DFT results

Hf3Zr3As3PN2 (Cm) was studied in r²SCAN, where its average bond length from P to its 6 closest atoms equals 2.511 Å and its average bond length from N to its 6 closest atoms equals 2.364 Å. Within r²SCAN, Hf3Zr3As3P2N (Cm) is found to have an average bond length from P to its 6 closest atoms of 2.554 Å and an average bond length from N to its 6 closest atoms of 2.390 Å. Ti4AsPS4 (P2/m) was studied in r2SCAN+D3(BJ), where its average bond length from P to its 6 closest atoms equals 2.489 Å and its average bond length from As to its 6 closest atoms equals 2.554 Å. Within r²SCAN, ordered Ta0.25Nb0.75P (Cm) is found to have an average bond length from P to its 6 closest atoms of 2.540 Å. Sc4AsP2Bi (P2/m) was studied in r²SCAN, where its average bond length from P to its 6 closest atoms equals 2.688 Å. Within HSE06, Sr2Ca2Mg2AsP3 (Cm) is found to have an average bond length from P to its 6 closest atoms of 2.882 Å.